Simulation summary

| formula | symmetry | case | functional | remark | result |
|---|---|---|---|---|---|
| gas-phase dissociative electron attachment e⁻ + Mo(dmae)2 → Mo(dmae) + dmae⁻ | - | dmae: 2-dimethylaminoethoxo | PBE0-D3(BJ)//ωB97X-D3(BJ) | not checked against measurements; a ground state's spin is unsure | E<sub>th</sub> (thermochemical, 0 K) 3.30 eV |
| clean α-Al<sub>2</sub>O<sub>3</sub>(0001) surface | - | surface Al atom (bonded to 3 O, and to C of the adsorbate; 0.4 Å above the adsorbate-free surface's top heavy atom) beside intact adsorbed ZrCp(NMe2)3, surface coverage 0.73 nm⁻² | r2SCAN on r2SCAN+rVV10 geometries | partly dissociated, with a bond stretched by over 18%; at best metastable, as a reacted form is lower | Al Bader charge (ground state) 2.45 e; Bader charge on Al in the core-hole state, including the charge of the hole 2.77 e |
| gas-phase dissociative ionization e⁻ + Ga(acac) → Ga + acac⁺ (rearranged) + 2 e⁻ | - | acac: acetylacetonato | CCSD(T)//ωB97X-D3(BJ) | not checked against measurements | E<sub>th</sub> (thermochemical, 0 K) 12.70 eV |
| tungsten (W) | #229 | Re replacing W at the peak of the γ-surface path for a 1/2[1-11] displacement on (110) | r2SCAN | - | net atomic charge of Re from Bader analysis, site nearest the fault plane -0.68 e; d<sub>min</sub>(Re–X) at the site nearest the fault plane, X = any neighboring atom 2.688 Å; Bader charge on Re in the bulk-like region far from the fault -0.71 e; nearest-neighbor distance of Re far from the fault 2.739 Å; relaxation volume at a bulk-like site far from the fault plane -1.1 Å^3 |
| Ga-doped layered hexagonal Al<sub>0.75</sub>Sc<sub>0.25</sub>N (16.7% of cation sites, layers held flat) | - | in-plane lattice fixed to that of wurtzite (0001) at -1% biaxial strain, one Al<sub>28</sub>Sc<sub>12</sub>Ga<sub>8</sub>N<sub>48</sub> special quasirandom structure | r2SCAN | not checked against measurements | relative energy with respect to the wurtzite film 410.0 meV per formula unit |
| amorphous oxide with a metal composition of In:Ga:Zn = 2:1:1 | - | metal atom (of those within 4 Å) whose 1s level changes most at interstitial H (charge +1) | r2SCAN ΔSCF | not checked against measurements; a learned potential made the glass | 1σ of the Ga 2p CLS (N = 4 sites with Ga as that atom) 0.20 eV |
| the reaction MoO(NH)Cl4* → MoO(NH)Cl3* + Cl* on Mo/N-terminated β-Mo2N(001) | - | - | optB88-vdW//rev-vdW-DF2 | this method puts whole depositions too far uphill | energy change of the surface reaction, each species adsorbed on its own -2.43 eV |
| the gas-phase reaction PtCl2 → PtCl + Cl | - | - | ωB97M(2)//PBE0-D3(BJ) | not checked against measurements; spin-orbit coupling is treated only roughly; the program warned about an electronic state | ΔH<sub>rxn</sub> at 298 K 338.6 kJ mol⁻¹ |